First-principles data

[G0W0@ωB97X-D3(BJ)//ωB97X-D3(BJ)] gaseous CHF2, name: difluoromethyl radical (remark: not checked against measurements): binding energy of occupied level 1, counted from the highest, with levels of like energy grouped = 10.1 eV, binding energy of occupied level 2, counted from the highest, with levels of like energy grouped = 15.4 eV, binding energy of occupied level 3, counted from the highest, with levels of like energy grouped = 15.8 eV, binding energy of occupied level 4, counted from the highest, with levels of like energy grouped = 16.0 eV, binding energy of occupied level 5, counted from the highest, with levels of like energy grouped = 16.8 eV, binding energy of occupied level 6, counted from the highest, with levels of like energy grouped = 17.7 eV
[DFT-r2SCAN] amorphous InGaZnO4 of low density (5.53 g/cm³), O atom (bonded to 1 In, 2 Ga and 1 Zn; 3.61 Å from the defect) at two interstitial H from a split H2 (charge 0; as one H on metal and a hydroxyl; the metals nearest to either H are Zn at 1.6 Å, Ga at 2.4 Å, Zn at 2.5 Å, Ga at 2.6 Å and Zn at 2.7 Å) (remark: such values missed their lab check; a learned potential made the glass): C_Q(¹⁷O) = -3.32 MHz, quadrupole asymmetry parameter η = 0.83
[r²SCAN+rVV10] isolated Ni adatom on Ti(0001) under 3% biaxial tensile strain (remark: not checked against measurements; the adatom is metastable, as it's lower once it enters or rearranges the surface): ΔE_hop, easy direction = 0.131 eV
[rev-vdW-DF2] hydrogen-terminated Si(110) surface, band of the Ge-H stretch of GeH bonded to three Si (2 modes per cell) at the reacting site before the step H* + H* → H2(g) (at two top atoms that face each other across a trough (Ge-H and Ge-H)), 1.3 nm² cell: harmonic band position averaged over modes with intensities as weights = 1975 cm⁻¹
[rev-vdW-DF2] substitutional Ir at a lattice site 4.5 Å below the stepped Rh(211) surface: Ir height above the topmost atoms of the clean surface = -4.54 angstrom, shift of Ir from its lattice site = 0.00 angstrom, nearest Ir–Rh separation = 2.68 angstrom, Ir Bader charge = -0.12 e, maximum host-atom displacement = 0.01 angstrom
[DFT-HSE06] beta-Si3N4 (space group P63/m), Hf on Si's site next to a vacancy of N, charge 0, spin 1/2, on the N site with 3 Si at a mean 1.73 Å, about Cs symmetry, nucleus: N with 3 Si at 1.72 to 1.75 Å, 3.52 Å from the atom with the most spin, mean of 2 alike: ¹⁴N Fermi contact hyperfine constant = 11.9 MHz, dipolar hyperfine coupling T of ¹⁴N (A∥ = A_iso + 2T) = 2.17 MHz, ¹⁴N quadrupole coupling constant e²qQ/h = -2.24 MHz, η = 0.11, N↑ − N↓ in the atom's Voronoi cell = 0.042 electrons, site-projected net spin of s character (PAW sphere) = 0.004 electrons
[RPBE//rev-vdW-DF2] the reaction W(cyclo[CCHCHCHCHCH])* → W* + cyclo[CCHCHCHCHCH]* on Si-terminated tetragonal WSi2(112) precovered with 14.5 Si per nm², 1.24 nm² cell (remark: the surface itself rearranges; the layer rearranges into a higher form than its reference, and a lower one may exist; the search may have missed a lower arrangement of the layer): activation energy from the adsorbed reactant = 0.49 eV
[rev-vdW-DF2] In in place of one Mo atom 0.7 Å below the Mo(111) surface (remark: this method missed its lab check on pure metals): formation energy of substitutional In at the Mo site relative to InH3(g) − 3/2 H2(g) and Mo(s) = -2.21 eV, ΔE_seg (this site minus the equivalent site at 5.2 Å depth) = -1.57 eV
[DFT-r2SCAN] Co diffusion along the Σ7 (21-30)[0001] symmetric tilt grain boundary in hcp Ru (remark: this method missed its lab check; may depend on the cell's width): sum of migration energy along [0001] and any defect formation energy = 2.15 eV, activation energy in the easiest direction minus the bulk value = -2.66 eV, activation energy in the easiest direction minus the bulk value, plus the segregation energy = -3.23 eV
[DFT-r2SCAN] substitutional Cu on the Al sublattice at the Σ7 (321)/[-111] STGB in CsCl-type RuAl, one solute atom per 1.00 nm² (remark: not checked against measurements): E_seg at the most stable segregation site, relative to a substitutional site in bulk RuAl (negative if bound) = -0.42 eV
[rev-vdW-DF2//r²SCAN+rVV10] low-cristobalite SiO2(101) carrying 4.9 single (Q³) SiOH groups per 100 Å², reaction O-BMe2* + NH3 → O-BMe(NH2)* + CH4 (co-reactant's ligand exchange; following O-H* + BMe3 → O-BMe2* + CH4; the grafted B is bonded to one O of the surface), 1.63 nm² cell (remark: r2SCAN+rVV10 missed its lab check on barriers): activation energy E_a measured from the adsorbed state = 1.48 eV, transition-state energy relative to the separated reactants = 0.51 eV, ΔE‡_rev (adsorbed products → TS) = 1.93 eV
[harmonic transition-state theory on r²SCAN+rVV10//rev-vdW-DF2] decomposition of adsorbed SiH3N(CH3)2 to adsorbed SiH2N(CH3)2 and adsorbed H on silicon-terminated C54 TiSi2(111) with 5.9 preadsorbed iodine atoms per square nanometer, 1.36 nm² cell (remark: the same calculation in rev-vdW-DF2 missed its lab check on clean surfaces' barriers; the layer has a lower arrangement that the search missed; the saddle has no imaginary mode on a rigid slab; the surface itself rearranges; any barrier to entering the layer is left out; may be too fast, as any rise to the separated fragments isn't counted): log10 of the reactive sticking coefficient at 300 °C, neglecting site blocking by the layer = -9.8
[DFT-r2SCAN] amorphous In-Ga-Zn oxide (In:Ga:Zn = 4:1:1), O atom (bonded to 4 In; 3.15 Å from the defect) at interstitial H (charge -1; as a hydroxyl; nearest metals Zn at 2.3 Å, In at 2.6 Å, In at 2.6 Å, Zn at 2.9 Å and In at 3.0 Å) (remark: not checked against measurements; a learned potential made the glass; it may ionize in a larger cell; metals trap two of the electrons, and in HSE06 such forms are almost never as stable as charge +1; without the cell's charged background, about 0.2 eV higher per unit of positive charge; with the core hole its sign may differ): initial-state ΔBE(O 1s) vs. the O mean in the defect-free film = 0.09 eV, O 1s binding energy shift without final-state effects, relative to the same atom in the absence of the defect = -0.01 eV
[PBEsol on rescaled r²SCAN geometries] OsSi (space group Pm-3m) (remark: not checked against measurements): bulk ballistic conductance per unit area along [010] at room temperature = 0.445 ×10¹⁵ S/m²
[DFT-HSE06] sapphire (aluminum oxide), O–Hf defect pair (O(i)–Hf(Al)), in its lowest form at each charge (remark: not checked against measurements): formation energy change ΔE_form at the VBM for defect charge -1 and a -1.5% hydrostatic change in cell volume = 446 meV, formation energy change ΔE_form at the VBM for defect charge -1 and a +1.5% hydrostatic change in cell volume = -435 meV, change in defect formation energy at -2% biaxial strain in the (001) plane for charge state -1, with the Fermi level at the VBM = 917 meV, change in defect formation energy at +2% biaxial strain in the (001) plane for charge state -1, with the Fermi level at the VBM = -1120 meV, ΔE_form (-1% strain, uniaxial stress ∥ [100], q = -1, E_F at VBM, most stable orientation) = 123 meV, ΔE_form (+1% strain, uniaxial stress ∥ [100], q = -1, E_F at VBM, most stable orientation) = -249 meV
[rev-vdW-DF2] bare (110)-oriented tantalum surface, ordered monolayer of the carboxylic acid C12H25NO2 (R-COOH → RCOO* + ½ H2, R = 11-aminoundecyl), 5.21 molecules per nm², 2 per cell (remark: a carboxylate has bent over, and binds through its carbon too): no. of gauche bonds in tails = 0 per cell, average number of bonds anchoring the adsorbate to the surface = 8 per molecule, mean O_ads–Ta_surf bond length = 2.25 angstrom, mean C_ads–Ta_surf bond length = 2.53 angstrom
[DFT-HSE06] rhombohedral LAO, Ca atom occupying a La lattice site (Ca(La)), in its lowest form at each charge (remark: rough, as the host's stress is far from linear; the supercell may bias an open shell's anisotropy; it may have changed its form; not checked against measurements): ΔE_form (+1% strain, uniaxial stress ∥ [100], q = +1, E_F at VBM, most stable orientation) = 1 meV
[r²SCAN+rVV10] single Co adatom on a single pseudomorphic layer of Pd on Cu(111) (remark: a lower site may have been missed; the adatom is metastable, as it's lower once it enters or rearranges the surface; the adatom is partly embedded, or the surface buckles under it; the added element's arrangement is assumed): d(ad–Pd), shortest, most stable site = 2.46 angstrom, perpendicular height over the clean surface's highest atom, in the most favorable site = 2.17 angstrom, Bader charge in the most favourable adsorption site = 0.48 e, Hirshfeld spin moment (absolute value) of the adsorbed atom at its global-minimum adsorption site = 2.54 Bohr magnetons
[RPBE on rescaled r²SCAN geometries] zirconium mononitride (space group Fm-3m), interstitial B (B(i)) diffusion, at rest B takes a site of N and pushes that atom out (remark: not checked against measurements): migration barrier for 3D diffusion without ZPE correction = 2.45 eV, 3D diffusion barrier with r2SCAN zero-point correction = 2.42 eV
[r²SCAN ΔSCF] 4H-SiC (space group P63mc), Mg on Si's site next to Si on C's site, 4H polytype, charge 0, on the Si site with 4 C at 1.88 to 1.89 Å and the C site with 4 Si at 1.89 Å, atom: Mg with 4 C at 2.02 to 2.25 Å and 4 Si at 2.44 to 2.55 Å, part of the defect (remark: such values missed their lab check, which had only other elements; the frozen core may make Mg's shifts 10 to 20% too large): Mg 2p XPS chemical shift vs. Mg on the Si site (q = -2) = 1.48 eV, Mg 2p BE shift due to initial-state effects, relative to the Mg-on-Si defect at q = -2 = 1.63 eV, core-hole screening contribution to the Mg 2p binding-energy shift with respect to substitutional Mg_Si with charge -2 = -0.15 eV
[DD-PBE0 on HSE06 geometries] zircon-type hafnium orthosilicate, P–La defect pair (P(Si)–La(Hf)), charge -1, spin 1/2, about C1 symmetry, nucleus: Hf with 8 O at 2.11 to 2.27 Å, 3.68 Å from the atom with the most spin (remark: this charge is never the stable one; the isotropic part lacks core polarization): Hf-177 isotropic HFCC = 6.63 MHz, ¹⁷⁷Hf dipolar HFC A_dip (A∥ = A_iso + 2A_dip) = 0.51 MHz
[DFT-HSE06] rutile SnO2 (space group P42/mnm), F on O's site next to Zn on Sn's site, charge 0, spin 1/2, about Cs symmetry, nucleus: F with 2 Sn at 2.11 to 2.12 Å, part of the defect, 3.33 Å from the atom with the most spin (remark: in a test radical the isotropic part was over 25% off the all-electron value): a_iso(¹⁹F) = -2.48 MHz, ¹⁹F dipolar hyperfine coupling T (A∥ = A_iso + 2T) = 1.39 MHz
[r²SCAN+rVV10] HfF4 (100) surface, ligand transfer F* + AlCl(CH3)2 → Cl* + AlF(CH3)2, which hands Cl to a top Hf atom (originally bonded to 6 F; already with 1 Cl in place of as many F), 1.52 nm² cell (remark: the saddle may be that of another motion): chlorine-hafnium distance in the transition-state geometry, for the bond that forms = 2.41 angstrom, aluminum-fluorine distance in the transition-state geometry, for the bond that forms = 1.77 angstrom, Al-Cl separation at the saddle point (bond broken in the reaction) = 3.84 angstrom, lower bound on the imaginary frequency of the transition state = 36 cm⁻¹
[DFT-PBEsol] coherent, periodic (110) multilayer of perovskite-phase BaTiO3 and BaZrO3, 1 and 1 cation planes in turn, stress-free, space group P4mm, pseudocubic axes a ≤ b, single domain at 0 K and fixed strain (remark: the same calculation in r2SCAN+rVV10 missed its lab check; the cell is polar, so this may be a frozen ferroelectric's response): avg. static dielectric constant κ = 56.3, out-of-plane static relative permittivity = 69.6, static κ along the a axis = 69.6, b-axis static k value = 69.6, static relative permittivity along the c axis = 29.6